* gaseous ZrCl3(StBu), name: (tert-butanethiolato)trichlorozirconium: binary-encounter-Bethe (BEB) theory on G0W0 levels//ωB97X-D3(BJ) (remark: not checked against measurements) total EI cross section (70 eV) 29.8 Å², total EI cross section (100 eV) 28.5 Å², total EI cross section (200 eV) 22.1 Å², total EI cross section (500 eV) 12.7 Å², total EI cross section (1000 eV) 7.61 Å²
* gaseous In(OEt)3, name: triethoxoindium: binary-encounter-Bethe (BEB) theory on G0W0 levels//ωB97X-D3(BJ) (remark: not checked against measurements) total EI cross section (70 eV) 27.2 Å², total EI cross section (100 eV) 27.0 Å², total EI cross section (200 eV) 22.2 Å², total EI cross section (500 eV) 13.4 Å², total EI cross section (1000 eV) 8.26 Å²
* gaseous POI2, name: diiodooxophosphorus: binary-encounter-Bethe (BEB) theory on G0W0 levels//ωB97X-D3(BJ) (remark: not checked against measurements) total EI cross section (70 eV) 15.0 Å², total EI cross section (100 eV) 14.0 Å², total EI cross section (200 eV) 10.6 Å², total EI cross section (500 eV) 5.94 Å², total EI cross section (1000 eV) 3.54 Å²
* gaseous BMe2(dmp), name: (3-dimethylaminopropyl)dimethylborane: binary-encounter-Bethe (BEB) theory on Hartree-Fock orbitals with an ωB97M-V threshold (remark: not checked against measurements) total EI cross section (70 eV) 23.1 Å², total EI cross section (100 eV) 22.5 Å², total EI cross section (200 eV) 17.9 Å², total EI cross section (500 eV) 10.4 Å², total EI cross section (1000 eV) 6.31 Å²
* gaseous tBuI, name: tert-butyl iodide: binary-encounter-Bethe (BEB) theory on G0W0 levels//ωB97X-D3(BJ) (remark: not checked against measurements) total EI cross section (70 eV) 17.2 Å², total EI cross section (100 eV) 16.3 Å², total EI cross section (200 eV) 12.4 Å², total EI cross section (500 eV) 7.07 Å², total EI cross section (1000 eV) 4.23 Å²
* gaseous Zn(vinyl)2, name: divinylzinc: binary-encounter-Bethe (BEB) theory on G0W0 levels//ωB97X-D3(BJ) (remark: not checked against measurements) total EI cross section (70 eV) 13.3 Å², total EI cross section (100 eV) 13.1 Å², total EI cross section (200 eV) 10.8 Å², total EI cross section (500 eV) 6.74 Å², total EI cross section (1000 eV) 4.24 Å²
* gaseous WH2Cl3, name: trichlorodihydridotungsten: binary-encounter-Bethe (BEB) theory on G0W0 levels//ωB97X-D3(BJ) (remark: not checked against measurements; a structure keeps a stray imaginary mode) total EI cross section (70 eV) 16.3 Å², total EI cross section (100 eV) 15.6 Å², total EI cross section (200 eV) 12.0 Å², total EI cross section (500 eV) 6.90 Å², total EI cross section (1000 eV) 4.14 Å²
* gaseous PdI, name: palladium monoiodide: binary-encounter-Bethe (BEB) theory on G0W0 levels//ωB97X-D3(BJ) (remark: not checked against measurements) total EI cross section (70 eV) 12.4 Å², total EI cross section (100 eV) 11.8 Å², total EI cross section (200 eV) 9.15 Å², total EI cross section (500 eV) 5.35 Å², total EI cross section (1000 eV) 3.24 Å²